[PBEsol on r²SCAN+rVV10 geometries] freestanding Hf0.5Zr0.5O2 membrane with (110) faces and 8 cation layers, derived from the polar oIII polymorph (Pca2_1), polar axis c, Hf and Zr in alternate planes, with 2 × (O replaced by 2 F) on each face per 37 Å² cell (remark: not checked against measurements): surface energy (mean of both faces, relative to the crystal and free HF and H2O at 0 K) = -0.44 J/m2, energy relative to the bulk monoclinic (P21/c) phase and free HF and H2O at 0 K = -70.3 meV per cation, energy of the crystal that it was cut from relative to the bulk monoclinic (P21/c) phase = 55.8 meV per cation, energy change from the bare film (per O replaced by 2 F, taking up HF and giving off H2O, negative if favorable) = -2.332 eV, magnitude of the difference between its faces' vacuum levels = 0.01 eV
[one-shot HSE06 on r²SCAN+rVV10 orbitals and geometries] slab model of the orthorhombic Pbcn HfO2 (010) surface (free-standing, 6 cation layers), indexed on a 4.9 × 5.7 × 5.2 Å cell, bare (remark: not checked against measurements): surface energy (mean of both faces) = 1.42 J/m2, energy relative to the bulk monoclinic (P21/c) phase = 440.9 meV per cation, energy of the crystal that it was cut from relative to the bulk monoclinic (P21/c) phase = 65.4 meV per cation
[one-shot HSE06 on r²SCAN+rVV10 orbitals and geometries] free-standing ZrO2 slab (parent phase: monoclinic P21/c, orientation: (111), cation layers: 10), bare (remark: not checked against measurements): surface energy (mean of both faces) = 1.24 J/m2, energy relative to the bulk monoclinic (P21/c) phase = 191.5 meV per cation